Simulation summary

Compound & Space group & Case & Functional & Result \\
\hline
TiNbGeC & P-6m2, hexagonal & - & r2SCAN & plasma frequency 4.80 eV; rms electron group velocity at E_F 4.35 ×10⁵ m/s; product of electrical resistivity ρ and carrier mean free path λ 11.0 ×10⁻¹⁶ Ω m²; smallest intraband plasma frequency 3.55 eV; max. plasma freq. 5.32 eV; ρ_0λ along the best axis 9.05 ×10⁻¹⁶ Ω m² \\
Y2PdGa & P21/m & - & r2SCAN & compression modulus 74 GPa \\
PbMoCl₆ & C2/c, monoclinic & - & r2SCAN+U+rVV10 & electron effective mass m* 15.00 mₑ \\
Tb₂Al & Pnma, orthorhombic & - & r2SCAN & terbium 5d occupation number per atom 2.1; normalized first moment of the occupied Tb 5d projected density of states about E_F -1.52 eV; aluminum 3p occupation number per atom 2.3; normalized first moment of the occupied Al 3p projected density of states about E_F -1.73 eV \\
Ag2BeGeS4 & I-4 & - & r2SCAN + spin-orbit coupling & valence-band spin splitting Δ_v 2 meV; k-linear spin-splitting coefficient of the valence band 0.07 eV Å; spin splitting Δ_CB 0.00 meV \\
TaNiRhPt & I-4m2, tetragonal & - & r2SCAN & plasma frequency 4.52 eV; rms electron group velocity at E_F 3.95 ×10⁵ m/s; product of electrical resistivity ρ and carrier mean free path λ 11.2 ×10⁻¹⁶ Ω m²; smallest intraband plasma frequency 4.29 eV; max. plasma freq. 4.96 eV; ρ_0λ along the best axis 9.08 ×10⁻¹⁶ Ω m² \\
BaSrMgAsP & Cmc2₁, orthorhombic & - & r2SCAN+rVV10 & theoretical smallest direct gap 1.47 eV \\
MnPa2MoO8 & I-4m2 & - & r2SCAN+U & unsigned on-site spin magnetic moment (Mn, w/ SOC) 4.38 μB; unsigned on-site spin magnetic moment (Mo, w/ SOC) 1.31 μB; net spin moment μ_S from a spin-orbit calculation 3.00 μB per formula unit \\
SrIrCuSi2 & I-4m2 & - & r2SCAN & Sr 4d partial density of states at the Fermi level per eV per Sr atom 0.38; Ir 5d partial density of states at the Fermi level per eV per Ir atom 0.51; Cu 3d partial density of states at the Fermi level per eV per Cu atom 0.14; Si 3p partial density of states at the Fermi level per eV per Si atom 0.35 \\
Ta₈WMo₂ & C2/m, monoclinic & - & r2SCAN & optical reflectivity R at 450 nm 50 %; optical reflectivity R at 550 nm 52 %; optical reflectivity R at 633 nm 53 %; optical reflectivity R at 650 nm 53 % \\
Ba₂Ni₂ClF₇ & P2₁/m, monoclinic & - & r2SCAN+U & stiffness coefficient c46 -3.4 GPa \\
C₈H₁₂MgN₂O₈ & P2₁/c, monoclinic & - & r2SCAN+rVV10 & absolute value of the nuclear quadrupole coupling constant of magnesium 2.48 MHz; highest-frequency Mg NQR line 0.682 MHz \\
Sc₆Co₂Pd & Immm, orthorhombic & - & r2SCAN & Sc 3d partial density of states at the Fermi level per eV per Sc atom 0.89; Co 3d partial density of states at the Fermi level per eV per Co atom 0.53; Pd 4d partial density of states at the Fermi level per eV per Pd atom 0.11 \\
V₂MoF₈ & C2/m, monoclinic & - & HSE06 & theoretical smallest direct gap 0.37 eV \\
YRhGaAl₄ & P4/mmm, tetragonal & - & r2SCAN & compression modulus 101 GPa \\
Ba₁₂Sr₃Ca & P4/mmm, tetragonal & - & r2SCAN & nearest-neighbour spacing d(Ba–Ba) 4.32 Å; Ba–Ca nearest-neighbor distance 4.32 Å; Ba–Sr nearest-neighbor distance 4.38 Å \\
YIrH₆ & R-3m, rhombohedral & - & r2SCAN & electron effective mass m* 0.71 mₑ \\
LaCeGeCl2 & P3m1 & - & r2SCAN+rVV10 & hole eff. mass (ab plane) 50 mₑ \\
Li2AgCaF8 & C2/m & - & HSE06 & maximum absolute local magnetic moment on Ag (atomic-sphere integration) 0.42 μB; maximum absolute local magnetic moment on F (atomic-sphere integration) 0.15 μB \\
NaGeSbO₅ & C2/c, monoclinic & - & r2SCAN shifted to the HSE06 gap & absorption threshold for vertical transitions at α = 1 μm⁻¹ 4.71 eV; theoretical E_onset − E_g 0.57 eV; absorption threshold for vertical transitions at α = 10 μm⁻¹ 5.33 eV; α_direct at λ = 589 nm 0.00 per μm; ideal solar conversion efficiency of a 0.5 micron thick PV cell without phonon-assisted absorption 0.0 % \\
V₂CoNi₉ & P4/mmm, tetragonal & - & r2SCAN & net magnetic moment μ 0.0 μB per atom \\
Gd & Cmme, orthorhombic & - & r2SCAN & E_f 0.1 eV atom⁻¹ \\
PtCuZn₆ & R-3m, rhombohedral & - & r2SCAN & Pt 5d partial density of states at the Fermi level per eV per Pt atom 0.19; Cu 3d partial density of states at the Fermi level per eV per Cu atom 0.050; Zn 3d partial density of states at the Fermi level per eV per Zn atom 0.005 \\
YZrO3 & C2 & - & HSE06 & theoretical smallest direct gap 1.23 eV; theoretical band-gap energy (incl. SOC) 1.20 eV \\
Ca3Sn2Si4O14 & C2/c & - & r2SCAN & mean atomic volume 13 Å^3/atom \\
KTlZrTe₃ & P2₁/m, monoclinic & - & HSE06 & theoretical smallest direct gap 0.91 eV; theoretical band-gap energy (incl. SOC) 0.57 eV; theoretical spin-orbit-corrected direct band-gap energy 0.82 eV \\
RbZnInCl₆ & P-31c, trigonal & - & r2SCAN+rVV10 & theoretical smallest direct gap 4.39 eV \\
K₂InSb & Pbcm, orthorhombic & 121Sb Mössbauer effect & r2SCAN+rVV10 & chemical isomer shift of antimony with respect to InSb 0.38 mm/s; Sb quadrupole coupling constant 8.55 mm/s; antimony electric field gradient (V_zz) -19.5 ×10²¹ V/m²; EFG asymmetry parameter η at the Sb site 0.34 \\
Sc2Mg3Zr2 & Cmmm & - & r2SCAN & interband contribution to ε_2 at 3 eV 11; interband contribution to ε_2 at 5 eV 3.3 \\
AgV₂Br₆ & P-31m, trigonal & - & r2SCAN+U+rVV10 & unscreened intraband plasma energy 0.53 eV; first (lowest) plasmon energy 0.51 eV; photon-energy span of the clear window above the plasmon 0.00 eV; solar absorptance of an opaque sample 86 %; light transmittance τ_v of a 10 nm layer 92 %; avg. Im ε_inter for λ from 800 to 2500 nm 0.86 \\
Sr₂Rh₄Bi₃Sb & P-4m2, tetragonal & - & r2SCAN & strontium electric field gradient (V_zz) -0.22 ×10²¹ V/m²; EFG asymmetry parameter η at the Sr site 0.21; absolute value of the nuclear quadrupole coupling constant of strontium 1.65 MHz; highest-frequency Sr NQR line 0.274 MHz; antimony electric field gradient (V_zz) -15.6 ×10²¹ V/m²; EFG asymmetry parameter η at the Sb site 0.00 \\
C₁₀H₁₀AuN₂O₂S₈ & P2₁/c, monoclinic & - & r2SCAN+rVV10 & interband contribution to ε_2 at 3 eV 2.1; interband contribution to ε_2 at 5 eV 1.3 \\